Computed values

| Crystal | System | Method | Remark | Thermodynamically stable charge state over the entire 1L-MoS₂ band gap [e] |
|---|---|---|---|---|
| near-interface O dangling-bond defect (O bonded to two Al) with additional H in a-Al₂O₃/monolayer MoS₂ | a-Al₂O₃ side of interface 1, d = 1.8 Å | HSE06+D3(BJ) | one site in one model; shallow levels aren't counted; a lower structure may be missing | 0.00 |
| interstitially incorporated H close to where an amorphous HfO₂ film meets a single layer of MoS₂ | site in a-HfO₂ at 5.9 Å from interface no. 2, bound to 1 O in the +1 state and to 2 Hf in the -1 state | HSE06+D3(BJ) | one site in one model; shallow levels aren't counted | 1 |